[r²SCAN+rVV10 and r²SCAN] ordered Mg₀.₅Zn₀.₅Te (space group R3m, #160): electron Fröhlich coupling constant = 0.376, binding energy of the electron polaron = 11 meV, conduction-band polaron mass = 0.15 m_0, hole Fröhlich coupling constant = 0.780, binding energy E_pol of a hole polaron = 23 meV, polaron effective mass mp* (holes) = 0.65 m_0
[r2SCAN] CaZnSbF (space group P4/nmm): high-frequency edge of the phonon DOS = 381 cm-1, zone-center wavenumber νLO of the highest longitudinal mode = 381 cm-1, average phonon frequency ⟨ω⟩ = 156 cm-1, ΘD from the first moment of the phonon DOS = 299 K, largest phonon band gap = 0 cm-1, zero-point vibrational energy = 29.0 meV atom⁻¹
[r²SCAN+U and HSE06] double perovskite Ca₂MnWO₆: highest polar LO phonon frequency = 746 cm-1
[r2SCAN] Cr₃SnN (space group P4̄m2, #115): mean on-site interatomic force constant (IFC) for Cr = 128 N/m, mean on-site interatomic force constant (IFC) for Sn = 121 N/m, mean on-site interatomic force constant (IFC) for N = 206 N/m